| compound | symmetry | system | theory | remark | result |
|---|---|---|---|---|---|
| [Ti(H3SiO4)(OH)(H2O)4]^2+ + H4SiO4 <=> [Ti(H3SiO4)2(H2O)4]^2+ + H2O (aqueous) | - | ligand, in any protonation state: silicate | r2SCAN-D4/SMD//B3LYP-D4 with no outer waters | not checked against measurements, and ωB97M-V/SMD's mean absolute error on binding constants is 8.1 log units | log K at 25 °C 0.0 |
| slab model of the orthorhombic Pca21 HfO2 (111) surface (free-standing, 5 cation layers) | - | polar axis c, at +1.5% biaxial strain, bare | r2SCAN+rVV10 | this method missed its lab check | interlayer relaxation between cation layers 1 and 2 relative to the bulk (numbered from the positive polar surface) -0.4 %; interlayer relaxation between cation layers 2 and 3 relative to the bulk (numbered from the positive polar surface) 0.5 %; interlayer relaxation between cation layers 3 and 4 relative to the bulk (numbered from the positive polar surface) 0.3 %; interlayer relaxation between cation layers 4 and 5 relative to the bulk (numbered from the positive polar surface) -0.2 % |
| S substituted for Ti at the (101) twin boundary in TiSi2 (C54 structure) | - | 1.24 solute atoms per nm², with a the shortest axis and c the longest | r²SCAN | - | minimum S-Si internuclear distance 2.15 angstrom; minimum S-Ti internuclear distance 2.61 angstrom; net Bader charge of the S solute atom -1.47 e; segregation-induced normal expansion of the grain boundary, relative to the undecorated boundary 0.06 angstrom |
| Co(EtCp)2 adsorbed on Al/Co-terminated CoAl(110) | - | - | rev-vdW-DF2 | - | adsorption-induced change in zero-point energy -0.02 eV; net atoms-in-molecules (AIM) charge of the adsorbate -0.16 e; work function change upon adsorption at one adsorbate per 1.6 nm² -1.39 eV; maximum harmonic vibrational wavenumber of the adsorbate 3150 cm⁻¹ |
| wurtzite-type GaN with yttrium substituted on 16.7% of the cation sites | - | (0001) film at +1% biaxial strain, one quasi-random Ga40Y8N48 cell, single domain | r2SCAN+rVV10 | not checked against measurements | C11 277 GPa; C12 125 GPa; C13 109 GPa; C33 269 GPa; C44 80 GPa |
| amorphous InGaZnO_x (In/Ga/Zn molar ratio 1/1/2) | - | In atom (bonded to 5 O; 3.43 Å from the defect) at an O vacancy (charge 0; the missing O was bonded to 1 In and 2 Zn; nearest metals In at 1.8 Å, Zn at 1.8 Å, Zn at 2.2 Å, Zn at 2.8 Å and In at 3.4 Å) | r²SCAN | such values missed their lab check, which had only other elements; a learned potential made the glass | indium-115 quadrupolar coupling C_Q 335 MHz; asymmetry parameter η of the electric field gradient tensor 0.44 |
| O dangling bond with one Ge back-bond near the GeO2/Ge(001) interface (model 2) | - | 4.3 Å into the amorphous GeO2 from interface 2, Fermi level at the VBM of Ge, against H2 molecules | r²SCAN | one site in one model; not checked against measurements | formation energy of the charge state -1 defect from the hydrogen-passivated site 1.68 eV |
| fcc Au Σ13(431)[-111] STGB | - | - | r²SCAN | may depend on the cell's size | distance from the center of the largest interstitial hole to the nearest nucleus 2.20 angstrom |
| bare MgO(100) | - | etch step PF3(g) → F (on 2 Mg) + PF2 (on 2 Mg and 1 O) (PF3 breaking its P-F bond), 1.41 nm² cell | HSE06-D3(BJ)//r2SCAN+rVV10 | - | computed gap between the highest occupied and lowest unoccupied levels of the thin slab before reaction, including surface states 4.86 eV; pre-reaction highest occupied energy level of the slab with respect to vacuum -6.12 eV; pre-reaction lowest unoccupied energy level of the slab with respect to vacuum -1.26 eV |
| RhCl3 + AlI2 → AlClI2 + RhCl2 reaction with all species adsorbed on Al/Rh-terminated RhAl(110) | - | - | rev-vdW-DF2 | close to its periodic image, so may depend on the cell's size | Rh–Cl distance in the transition state, breaking bond 2.77 angstrom; Cl-Al bond length in the transition state (forming bond) 3.40 angstrom; imaginary frequency of the transition state (magnitude, rigid slab) 118 cm⁻¹; net Bader charge of the adsorbate at the transition state -0.96 e; E_ZPE(TS) − E_ZPE(IS) 0.00 eV |
| amorphous InGaZnO_x (In/Ga/Zn molar ratio 1/3/2) | - | O atom (bonded to 3 Zn; to 1 Ga and 3 Zn without the defect; 2.33 Å from the defect) at an O vacancy (charge +2; the missing O was bonded to 1 Ga and 2 Zn; nearest metals Zn at 2.4 Å, Zn at 2.6 Å, Ga at 2.8 Å, Ga at 3.4 Å and Ga at 3.4 Å) | r²SCAN | such values missed their lab check; a learned potential made the glass | C_Q (e²qQ/h) of ¹⁷O 5.37 MHz; asymmetry parameter η of the electric field gradient tensor 0.28 |
| Ge(100)-(2×1), with one H on each dimer atom | - | - | HSE06 ΔSCF on r2SCAN+rVV10 geometries | a 3p hole stands in for the 3d one | interior Ge 3d5/2 BE (depth ≈ 4 Å, vs. E_vac, one-point calibration to experiment) 33.71 eV |
| Cu(111) with adsorbed CH2C(C)OH | - | - | optB88-vdW//rev-vdW-DF2 | the same calculation in rev-vdW-DF2 missed its lab check | formation energy E_f with respect to gaseous CH4, H2O and H2 5.07 eV |
| amorphous In-Ga-O with In:Ga = 2:1 | - | O atom (bonded to 3 In and 1 Ga; 2.41 Å from the defect) at interstitial H (charge -1; as H on metal; nearest metals In at 1.8 Å, In at 2.2 Å, Ga at 2.3 Å, In at 2.6 Å and Ga at 3.5 Å) | r²SCAN | such values missed their lab check; a learned potential made the glass; usually not the lowest form at this charge | C_Q (e²qQ/h) of ¹⁷O 1.51 MHz; asymmetry parameter η of the electric field gradient tensor 0.80 |
| Ru(tmm) adsorbed on Ru(0001) precovered with 11.8 O per nm² | - | 1.02 nm² cell, tmm: trimethylenemethane | rev-vdW-DF2 | - | net atoms-in-molecules (AIM) charge of the adsorbate 0.63 e; change in work function due to adsorption -1.28 eV; maximum harmonic vibrational wavenumber of the adsorbate 3139 cm⁻¹ |
| trigonal lithium niobate | - | Ta_i defect, with the pure elements as reservoirs | HSE | a lower state may be missing; the guest may have taken a host atom's site; a hybrid suits this metal reservoir poorly; not checked against measurements | formation energy at the VBM for charge state +4 -15.23 eV |
| β-Ga2O3 | C2/m | interstitial K | DD-RSH-CAM | a lower state may be missing; this method missed its lab check | highest stable defect charge state 1 e; lowest stable charge state q 0.00 e |
| CHNH2* → CHNH* + H* step on ruthenium/silicon-terminated CsCl-type RuSi(110) | - | - | rev-vdW-DF2 | this method missed its lab check | activation barrier relative to the adsorbed reactant 1.15 eV |
| bare Ru(0001) versus 4H-SiC(0001), with one H on each top Si atom | - | initial uptake of bis(ethylcyclopentadienyl)ruthenium after the inhibitor (dimethylamino)trimethylsilane (100 Pa; a full layer wherever it stays), precursor at 10 Pa | transition-state theory on optB88-vdW//r2SCAN+rVV10 (no better than guessing on published processes) | r2SCAN+rVV10 missed its lab check on sticking probabilities; first steps on ideal surfaces, not a film's selectivity; this approach missed its lab check on selectivity; uptake on H-terminated SiC is rough; uptake on Ru(0001) is rough | log10 of the uptake rate on Ru(0001) over that on H-terminated SiC (150 °C) 30.2; log10 of the uptake rate on Ru(0001) over that on H-terminated SiC (250 °C) 24.2; log10 of the uptake rate on Ru(0001) over that on H-terminated SiC (350 °C) 20.1 |
| gas-phase reaction In(OiPr)3 → In(OH)(OiPr)2 + propene | - | - | ωB97M-V//PBE0-D3(BJ) | not checked against measurements | HTS − H_reactants at 298 K, single step 253.8 kJ/mol; activation Gibbs energy ΔG‡ at 298 K and 1 bar for a single step 246 kJ/mol; activation Gibbs energy ΔG‡ at 500 K and 1 bar for a single step 241 kJ/mol; activation Gibbs energy ΔG‡ at 700 K and 1 bar for a single step 235 kJ/mol |
| shorted metal-ferroelectric-metal structure of Pca2_1 Hf0.5Zr0.5O2(001) with Ti-terminated TiN(111) as top and bottom electrodes | - | 8 cation planes thick, ordered alloy, rock-salt TiN strained to fit the film, abrupt single-domain model, polarization counted from cubic fluorite, with 1/2 O added for each outermost cation at its top interface, polarized toward the top interface | r2SCAN+rVV10 | not checked against measurements | P⊥ (E = 0, mid-film structure, vs. cubic fluorite) 50.3 μC cm⁻²; electric displacement field at the center of the film 49.1 μC cm⁻²; out-of-plane strain at the film centre with respect to bulk constrained to the same in-plane lattice 0.0 %; mean out-of-plane polar cation–anion displacement δz in the bulk crystal 0.29 angstrom |
| gas-phase dissociative electron attachment e⁻ + ZrMeF2 → ZrF2 + CH3⁻ | - | - | PBE0-D3(BJ)//ωB97X-D3(BJ) | not checked against measurements; a ground state's spin is unsure | Eth (thermochemical, 0 K) 3.22 eV |
| wurtzite ZnO | P63mc | Mn on Zn's site, charge +1, spin 2, about Cs symmetry, nucleus: Mn with 4 O at 1.88 to 1.94 Å, part of the defect and with the most spin | DD-PBE0 on HSE06 geometries | transition-metal guests' couplings missed their lab check; the orbital term is left out, and may be large | isotropic part of the manganese-55 hyperfine interaction -123 MHz; axial hyperfine constant b(⁵⁵Mn) (A∥ = A_iso + 2b) 25.2 MHz |
| amorphous hydrogenated carbon (a-C:H) containing 36 at.% hydrogen (C96H54 model) | - | one CO molecule, at one cell's lowest site, centred 2.9 Å from the nearest atom of the undisturbed glass, closest contact C to H 2.68 Å | r2SCAN on r2SCAN+rVV10 geometries | not checked against measurements; the glass is a bond-switching model; for the intact gas, which may also react with the glass | solution energy E_sol (gas-phase reference, negative = bound) -0.12 eV |